Simulation summary

Formula, Symmetry, Functional, Result
EuSb₂O₄Cl, "P4/mmm, No. 123", DFT-r2SCAN, mean Bader effective charge QB of Eu 2.10 e; mean Bader effective charge QB of Sb 1.96 e; mean Bader effective charge QB of O -1.32 e; mean Bader effective charge QB of Cl -0.74 e
Ba₂NbO₃N, "Immm, No. 71", DFT-r2SCAN, mean Bader effective charge QB of Ba 1.52 e; mean Bader effective charge QB of Nb 2.67 e; mean Bader effective charge QB of O -1.36 e; mean Bader effective charge QB of N -1.61 e
Ta4Ru5Sn, P4/mmm, DFT-r2SCAN, mean Bader effective charge QB of Ta 1.23 e; mean Bader effective charge QB of Ru -1.08 e; mean Bader effective charge QB of Sn 0.49 e
Y₂V₄Ga₃C₃, "C2/c, No. 15", DFT-r2SCAN, mean Bader effective charge QB of Y 1.65 e; mean Bader effective charge QB of V 1.21 e; mean Bader effective charge QB of Ga -0.86 e; mean Bader effective charge QB of C -1.84 e
ZrTi₃Zn, "P1̄, No. 2", DFT-r2SCAN, mean Bader effective charge QB of Zr 0.64 e; mean Bader effective charge QB of Ti 0.18 e; mean Bader effective charge QB of Zn -1.17 e
Ca₅Zr₃F₂₂, "P2₁2₁2, No. 18", DFT-r2SCAN, mean Bader effective charge QB of Ca 1.72 e; mean Bader effective charge QB of Zr 2.91 e; mean Bader effective charge QB of F -0.79 e
CrPd₆Au, "P4/mmm, No. 123", DFT-r2SCAN, mean Bader effective charge QB of Cr 1.06 e; mean Bader effective charge QB of Pd -0.15 e; mean Bader effective charge QB of Au -0.18 e
Fe₂SbS₃, "Pm, No. 6", DFT-r2SCAN, mean Bader effective charge QB of Fe 0.71 e; mean Bader effective charge QB of Sb 0.57 e; mean Bader effective charge QB of S -0.66 e
CrGeMoO₆, "P4₂nm, No. 102", r²SCAN+U, mean Bader effective charge QB of Cr 1.94 e; mean Bader effective charge QB of Ge 2.56 e; mean Bader effective charge QB of Mo 2.70 e; mean Bader effective charge QB of O -1.20 e
Sc₈Ni₂Au, "C2/m, No. 12", DFT-r2SCAN, mean Bader effective charge QB of Sc 0.93 e; mean Bader effective charge QB of Ni -2.52 e; mean Bader effective charge QB of Au -2.42 e
YMo₂SiC, "Cmcm, No. 63", DFT-r2SCAN, mean Bader effective charge QB of Y 1.82 e; mean Bader effective charge QB of Mo 0.38 e; mean Bader effective charge QB of Si -0.92 e; mean Bader effective charge QB of C -1.65 e
RbAlO2, Fd-3m, DFT-r2SCAN, mean Bader effective charge QB of Rb 0.86 e; mean Bader effective charge QB of Al 2.57 e; mean Bader effective charge QB of O -1.71 e
(NH₄)₂Nd₂(CO₃)(C₂O₄)₃·2H₂O, "P1̄, No. 2", r²SCAN+rVV10, mean Bader effective charge QB of N -1.18 e; mean Bader effective charge QB of H 0.55 e; mean Bader effective charge QB of Nd 2.33 e; mean Bader effective charge QB of C 1.83 e; mean Bader effective charge QB of O -1.28 e
YMgInTe₃, "Cmcm, No. 63", r²SCAN+rVV10, mean Bader effective charge QB of Y 1.85 e; mean Bader effective charge QB of Mg 1.59 e; mean Bader effective charge QB of In 0.59 e; mean Bader effective charge QB of Te -1.34 e
PbSeO₄, "P2₁/c, No. 14", DFT-r2SCAN, mean Bader effective charge QB of Pb 1.58 e; mean Bader effective charge QB of Se 2.95 e; mean Bader effective charge QB of O -1.13 e
C16H20S2, C2221, r²SCAN+rVV10, mean Bader effective charge QB of C -0.01 e; mean Bader effective charge QB of H 0.00 e; mean Bader effective charge QB of S 0.03 e